Calculated properties

crystal, space group, system, functional, remark, me* [m0]
Zn2Ga3AlO8, R-3m, -, r2SCAN, -, 0.28
Li2CdSiS2Se2, Cc, -, LDA, -, 0.21
SO2, Aea2, at 1 GPa, rev-vdW-DF2, -, 2.16
pentafluorophenylsilver, Cmcm, -, GLLB-SC, -, 1.56
C2As2F12N2Te4, P2_1/c, P = 4 GPa, rev-vdW-DF2, -, 1.00
Os2As2TeSe, P-1, -, r2SCAN, doubtful, 0.56
4H-germanium carbide, -, -1.5% uniaxial deformation along [0001], HSE06, doubtful: the result may have an error that comes from the set-up or the analysis, 0.36
Pb4H8N2S2, C2/c, -, HSE06, doubtful, 0.54
Li2Bi2O2SSe, P4mm, -, TASK, -, 0.29
K3BiAs6Se12, P-3, "+2% uniaxial strain along [1-100], other dimensions held", r2SCAN, -, 0.36
AgCuS, Cmcm, -, BLYP, -, 0.43
tetrafluorosilane, C2/c, biaxially strained by -1% in the (001) plane, rVV10, -, 0.62